Computed values

* BaSi4O9 (space group P-6c2), Fe on Si's site, site 2c at 1/3 2/3 0: DFT-HSE06 transition level ε(1+/0) measured from the VBM 0.63 eV, transition level ε(1+/0) measured down from the CBM 5.56 eV, transition level ε(0/1−) measured from the VBM 1.39 eV, transition level ε(0/1−) measured down from the CBM 4.80 eV, transition level ε(1−/2−) measured from the VBM 5.29 eV, transition level ε(1−/2−) measured down from the CBM 0.89 eV
* α-quartz GeO2, interstitial H diffusion, 1+ charge state: RPA+ on HSE06's orbitals (remark: this method missed its lab check) 3D migration barrier 0.38 eV
* tetragonal Fe4MnB2P (space group I4/mcm, tetragonal), (001) slab, outermost layer a half-occupied layer of P, subsurface 2 Fe: DFT-r2SCAN local magnetic moment of the topmost Fe atoms 2.24 μ_B, local magnetic moment of the topmost Mn atoms 2.55 μ_B
* trigonal PtSeS (space group P3m1, trigonal): r2SCAN+rVV10 exfoliation energy normalised by in-plane area 23.7 meV Å⁻², exfoliation energy 91 meV/atom, work function difference ΔΦ between the two faces of the monolayer 0.74 eV, vertical distance between the top and bottom atoms of a layer 2.58 angstrom
* monoclinic AlAgSeS (space group Cc, monoclinic), V_S center: r2SCAN with HSE06 band edges transition level ε(2+/0) measured from the VBM 0.79 eV, transition level ε(2+/0) measured down from the CBM 1.89 eV, transition level ε(0/1−) measured from the VBM 2.32 eV, transition level ε(0/1−) measured down from the CBM 0.36 eV
* Fe2MnAl (space group I4mm), (112) surface, ending in Fe2MnAl over Fe2MnAl: DFT-r2SCAN local magnetic moment of the topmost Mn atoms 3.69 μ_B, local magnetic moment of the topmost Fe atoms 2.71 μ_B
* purple bronze Mo6TlO17: r2SCAN+U net magnetization 0.00 Bohr magnetons per atom
* monoclinic CrYO4F (space group C2/m, monoclinic), (110) slab, outermost layer F, subsurface O, from the bulk band edges: DFT-r2SCAN IP 9.12 eV
* spurrite (Ca5Si2O11C), (100) slab, outermost layer a half-occupied layer of Ca, subsurface O, O, O, Ca, SiO, SiO, Ca, O, O, O, 2 Ca and O, from the bulk band edges: DFT-HSE06 IP 5.26 eV
* Ni0.492Cu0.508 (space group Fm-3m), random alloy: DFT-r2SCAN formation energy from the elements 0.04 eV per atom
* GeSb (space group R-3m): r2SCAN+rVV10 average volume per atom 29.2 Å3/atom
* HfZrO (space group P21/c), (131) surface, ending in HfZrO over HfZrO: DFT-r2SCAN shift of the outer O atoms toward the vacuum, relative to the slab midplane -0.07 angstrom, shift of the outer Zr atoms toward the vacuum, relative to the slab midplane -0.12 angstrom, shift of the outer Hf atoms toward the vacuum, relative to the slab midplane -0.14 angstrom
* cubic Cd7HgTe8 (space group F-43m, cubic), Hg_Cd center, Wyckoff position 24g (0.0, 0.25, 0.25), chemical potential limit giving the lowest defect formation energy: r2SCAN+rVV10 with HSE06 band edges formation energy E_f of the defect with charge +2 for a Fermi level at the top of the valence band 0.50 eV, formation energy E_f of the defect with charge 0 for a Fermi level at the top of the valence band 0.02 eV
* Heusler AlHfCu2, (111) slab, outermost layer Hf, subsurface Cu: DFT-r2SCAN vacuum work function 3.27 eV
* V6MnGa (space group Pm-3), (110) surface, ending in 2 V over MnGa and, on the other side, ending in 2 V over 2 V and MnGa: DFT-r2SCAN mean specific surface energy 2.76 J/m², average isotropic surface stress (positive = tensile) 0.2 N/m
* tetragonal InCuGeSe4 (space group I-4, tetragonal), F_Se center, at the defect's most favorable μ limit: r2SCAN+rVV10 with HSE06 band edges formation energy with the Fermi level at midgap 1.56 eV
* HfZr3N4 (space group Pm-3m), (100) surface, ending in HfZrN2 over Zr2N2: DFT-r2SCAN vacuum work function 2.16 eV
* cubic LuLiCs2Cl6 (space group Fm-3m, cubic), (111) slab, outermost layer a half-occupied layer of Li, subsurface CsCl3, from the bulk band edges: DFT-HSE06 IP 7.41 eV
* Ti2FeNiSb2 (space group R3m), (10-11) surface, ending in Ti over Sb and Fe and, on the other side, ending in Ni over Sb: DFT-r2SCAN mean specific surface energy 2.10 J/m², average isotropic surface stress (positive = tensile) 1.5 N/m
* Ta2Sb2S7 (space group Imm2), N on S's site, site 4d at 0 0.11 0.85: r2SCAN+rVV10 with HSE06 band edges (remark: further charges may be stable) transition level ε(0/1−) measured from the VBM 0.09 eV, transition level ε(0/1−) measured down from the CBM 0.56 eV
* InRhO3 (space group R-3c, rhombohedral), random solid solution: DFT-r2SCAN ΔE_mix 50.6 meV/atom, solid-solution interaction parameter W 0.506 eV per shared site, mass density 7.58 g cm⁻³, deviation from Vegard's law, (V − V_Vegard)/V_Vegard 0.1 %
* YAg2GaS4 (space group P1), Mg on Ga's site, site 1a at 0.43 0.55 0.52, in the growth that favours it most: r2SCAN with HSE06 band edges (remark: further charges may be stable) formation energy E_f of the defect with charge +1 for a Fermi level at the top of the valence band 0.50 eV, formation energy E_f of the defect with charge -1 for a Fermi level at the top of the valence band 0.22 eV
* cubic TaZr3C4 (space group Pm-3m, cubic): DFT-r2SCAN average volume per atom 12.5 Å3/atom
* cubic InCu4Tb (space group F-43m, cubic), (111) slab, outermost layer 3 Cu, subsurface In: DFT-r2SCAN vacuum work function 4.22 eV